DFT results

1. rhombohedral lanthanum iridium oxide La<sub>6</sub>IrO<sub>12</sub> [#148]: MACE-MPA-0+D3(BJ) (machine-learned potential) formation energy -3.13 eV atom⁻¹
2. rhombohedral SnGePAs [#160]: DFT (PBEsol) formation energy 0.12 eV atom⁻¹
3. InAsO3 [R3m]: DFT (LDA) formation energy -1.59 eV atom⁻¹
4. orthorhombic Ga<sub>5</sub>N<sub>4</sub>P [#44]: DFT (PBEsol) formation energy -0.42 eV atom⁻¹
5. orthorhombic CsKZnSiTe<sub>4</sub> [#23]: PET-OMat-S+D3(BJ) (machine-learned potential) formation energy -0.59 eV atom⁻¹
6. K5Li3O4 [P-43m]: DFT (r2SCAN) formation energy -1.17 eV atom⁻¹
7. hexagonal Zr<sub>4</sub>SiC<sub>2</sub>Sb [#187]: MACE-MPA-0 (machine-learned potential) formation energy -0.79 eV atom⁻¹
8. orthorhombic TaMoIr<sub>2</sub> intermetallic [#47]: RPA@r2SCAN formation energy -0.48 eV atom⁻¹
9. LaBiSc2O6 [R3]: RPA@r2SCAN formation energy -3.17 eV atom⁻¹
10. B4N2PAs [R3m]: hybrid DFT (HSE06) formation energy -0.14 eV atom⁻¹
11. rock-salt tin antimonide [#225]: DFT (r2SCAN) formation energy 0.03 eV atom⁻¹
12. trigonal Pt<sub>3</sub>Cd<sub>2</sub> intermetallic [#164]: DFT (PBEsol) formation energy -0.15 eV atom⁻¹
13. Ca2ZnSnN [P4/mmm]: MACE-MPA-0 (machine-learned potential) formation energy -0.59 eV atom⁻¹
14. orthorhombic Ti<sub>3</sub>MoSi<sub>2</sub>Ge<sub>2</sub> [#25]: DFT (r2SCAN) formation energy -0.35 eV atom⁻¹
15. hexagonal zirconium niobium arsenide ZrNbAs<sub>2</sub> [#186]: hybrid DFT (HSE06) formation energy -0.94 eV atom⁻¹
16. cubic Co<sub>4</sub>Si<sub>3</sub>Ge<sub>5</sub> [#215]: DFT (LDA) formation energy -0.35 eV atom⁻¹